With r²SCAN with a full core hole, we obtain for an O atom (neighbours Ga at 1.95 Å (which has 4 O), Ga at 1.99 Å (5 O), Zn at 2.01 Å (4 O), In at 2.23 Å (5 O)) in amorphous InGaZnO4 (cooled at 270 K/ps) (defect-free, quenched sample 4, 1 eV broadening, energy scale calibrated to ZnO's measured peak) (remark: not checked against measurements; a learned potential made the glass) an O K-edge σ_abs at peak 1 of 3 of 1.04 Mb, a cross section at the 2nd of 3 maxima in the O K-edge NEXAFS of 0.89 Mb and an O K-edge XANES peak cross-section (peak 3 of 3) of 0.36 Mb.